Computed values

## barium cerium zinc selenide Ba₂CeZnSe₅ (Cmc2₁, orthorhombic)
HSE06 results
computed least direct gap: 1.72 eV
computed band gap with spin-orbit coupling: 1.31 eV
computed least direct gap with spin-orbit coupling: 1.57 eV